DFT results

At the PBEsol level, the Se$_{\mathrm{P}}$ defect in GaP (1-in-16 replacement) shows a substitution energy of 0.85 eV.

According to MACE-MPA-0+D3(BJ) (machine-learned potential), the Pb$_{\mathrm{In}}$ defect in InGa$_3$Se$_4$ [#156] (1-in-4 replacement) has a substitution energy of 0.92 eV.

According to r2SCAN, the Hf$_{\mathrm{V}}$ defect in VTiSi$_2$ [#65] (1-in-8 replacement) has a substitution energy of 0.03 eV.

According to r2SCAN+rVV10, the Li$_{\mathrm{Zn}}$ defect in Mg$_3$ZnO$_4$ [#221] (1-in-8 replacement) has a substitution energy of -0.05 eV.

According to optB88-vdW, the Sb$_{\mathrm{Te}}$ defect in Mo$_2$SSe$_2$Te [#156] (1-in-4 replacement) (remark: doubtful: it includes the strain energy of another functional's geometry) has a substitution energy of 0.81 eV.

According to WC, W substituting for Ti in Ta2TiMoC2 [P3m1] (1 in 4) (remark: doubtful: it includes the strain energy of another functional's geometry) has a substitution energy of 0.45 eV.

According to r2SCAN, the I$_{\mathrm{Te}}$ defect (next to 2 Ga) in AlGaS$_2$Te [#44] (1-in-6 replacement) has a substitution energy of 1.13 eV.

At the r2SCAN level, S substituting for N in Zr2N [P42/mnm] (1 in 8) (remark: doubtful) shows a substitution energy of 1.17 eV.

At the PBEsol level, the Ge$_{\mathrm{Ti}}$ defect in HfTiN$_2$ [#59] (1-in-8 replacement) shows a substitution energy of 5.43 eV.

At the PBEsol level, the Sb$_{\mathrm{Ge}}$ defect (site 2 of 3) in Ti$_4$Ge$_3$Si$_5$ [#5] (1-in-9 replacement) shows a substitution energy of 0.75 eV.

According to LDA, the Bi$_{\mathrm{Te}}$ defect (site 1 of 4) in Cd$_5$STe$_4$ [#8] (1-in-12 replacement) (remark: doubtful: it includes the strain energy of another functional's geometry) has a substitution energy of 1.77 eV.

According to PBEsol, the Te$_{\mathrm{Sb}}$ defect (4-fold site) in clinocervantite (SbO$_2$) (1-in-12 replacement) has a substitution energy of 2.27 eV.

At the PBEsol level, the Mg$_{\mathrm{In}}$ defect in luzonite-type InGa$_3$As$_4$ (1-in-4 replacement) (remark: doubtful) shows a substitution energy of 0.03 eV.

At the LDA level, the Zn$_{\mathrm{Ga}}$ defect (next to 4 S) in AgGaSeS [#81] (1-in-8 replacement) (remark: doubtful: it includes the strain energy of another functional's geometry) shows a substitution energy of 0.73 eV.

At the MACE-MPA-0 (machine-learned potential) level, As substituting for C (site 1 of 2) in CSi3 [P3m1] (1 in 8) shows a substitution energy of 0.14 eV.

According to PET-OMat-S (machine-learned potential), Cu substituting for Co in Co [Fm-3m] (1 in 27) has a substitution energy of 0.34 eV.

According to LDA, the Zn$_{\mathrm{Ag}}$ defect in NaAgSc$_2$Te$_2$Se$_2$ [#123] (1-in-4 replacement) (remark: doubtful: it includes the strain energy of another functional's geometry) has a substitution energy of -0.50 eV.

According to PBEsol, the As$_{\mathrm{Ge}}$ defect in Si$_3$C$_2$Ge [#156] (1-in-4 replacement) (remark: doubtful) has a substitution energy of 1.21 eV.

According to PET-OMat-S (machine-learned potential), the Ba$_{\mathrm{Rb}}$ defect in RbAgF$_3$ [#140] (1-in-6 replacement) has a substitution energy of -3.84 eV.

At the MACE-MPA-0+D3(BJ) (machine-learned potential) level, Al substituting for Sn in a sheet of SnSb2Te4 (under +1% of biaxial strain in its plane, 1 in 4) shows a substitution energy of 0.10 eV.

According to PBEsol, the Pb$_{\mathrm{Ag}}$ defect in rock-salt AgCl (1-in-16 replacement) (remark: doubtful: it includes the strain energy of another functional's geometry) has a substitution energy of -0.03 eV.

At the PBE level, the Sc$_{\mathrm{Sr}}$ defect in PbSrTi$_2$O$_6$ [#99] (1-in-4 replacement) shows a substitution energy of 0.32 eV.

According to LDA, Al substituting for Zn in CdMg2ZnO4 [Amm2] (1 in 4) (remark: doubtful: it includes the strain energy of another functional's geometry) has a substitution energy of -3.17 eV.

At the SevenNet-0+D3(BJ) (machine-learned potential) level, the Sb$_{\mathrm{Se}}$ defect (site 2 of 4) in WSSe [#156] (1-in-12 replacement) shows a substitution energy of 1.10 eV.